Calculated properties

Compound	Symmetry	Functional	Remark	Formation energy [eV per atom]
NaMg2InSeS3	Cm	PBEsol+SOC	doubtful: it includes the strain energy of another functional's geometry	-1.08